ferroelectric LiNbO3 (space group R3c), N interstitial (N_i) | DD-RSH-CAM (remark: a lower state may be missing; this method missed its lab check) | (-/3-) CTL below the CBM: 1.06 eV
O vacancy in amorphous In–Ga–O with a cation ratio In:Ga of 1:1, number of atoms: 180, sample index: 4 | HISS (remark: a learned potential made the glass; not checked against measurements) | +2/0 transition level depth below the conduction band edge, from the global-minimum site of each charge state: 0.21 eV
an interstitial O2 molecule in amorphous In-Ga oxide (In:Ga = 1:5), at a site beside a void where it rests at charge 0 as a triplet O2 molecule, with O bonded to no metal, and O bonded to no metal | HISS (remark: a learned potential made the glass; not checked against measurements, and a related check on crystals missed; one site in one model) | (0/2-) CTL below the CBM: 1.44 eV | (0/-) CTL below the CBM: 1.83 eV | (-/2-) CTL below the CBM: 1.05 eV
interstitial hydrogen in amorphous indium tin zinc oxide (In:Sn:Zn = 1:1:1), number of atoms: 150, sample index: 4 | r2SCAN (remark: a learned potential made the glass; not checked against measurements; the RPA puts such levels lower in energy; the trap may ionise in a larger cell) | +1/-1 transition level depth below the conduction band edge, from the global-minimum site of each charge state: -1.03 eV
V_O in a-In-Ga-Zn-O (In:Ga:Zn = 10:1:1), site-averaged | HSE06 (remark: a learned potential made the glass; not checked against measurements; the RPA puts such levels lower in energy; leaves out sites that trap nothing, so probably too deep for the whole film; some of its traps are shallow in r2SCAN, and may ionise in a larger cell) | (2+/0) CTL below the CBM: -0.61 eV
substitutional Cl at the O site in low-density amorphous InGaZnO4 (ρ = 5.24 g/cm³), on a fourfold-coordinated O site with Ga (1.86, 1.90 Å) and Zn (2.03, 2.27 Å) neighbors in the defect-free host | HSE06 (remark: a learned potential made the glass; not checked against measurements; one site in one model; one of its charges may have a lower form; the ion has left its site, so it's more like an interstitial near a neutral vacancy; it settled at another place or with other bonds; includes a lasting rearrangement of the glass; a lower form of another sort isn't counted) | (+/-) CTL below the CBM: -0.45 eV
oxygen interstitial defect in a-Ga-Zn-O, Ga/Zn = 1/2, site that relaxes to a peroxide ion in charge state 0, with one O bonded to two Ga at 1.94 and 1.94 Å and the second O to two Zn at 2.05 and 2.06 Å | HISS (remark: a learned potential made the glass; not checked against measurements, and a related check on crystals missed; a single hole may be bound too weakly; one site in one model; a lower form exists; includes a lasting rearrangement of the glass) | (-/2-) CTL below the CBM: 2.20 eV | (-/2-) CTL above the VBM: 1.50 eV
N on O's site in amorphous Ga-Zn oxide (Ga:Zn = 2:1), at an O site originally bonded to Ga at 1.94 Å, Zn at 1.97 Å, Zn at 1.98 Å, Ga at 2.13 Å | HSE06 (remark: a learned potential made the glass; not checked against measurements, and a related check on crystals missed; the RPA puts such levels lower in energy; one site in one model; includes a lasting rearrangement of the glass) | (+/-) CTL below the CBM: 1.68 eV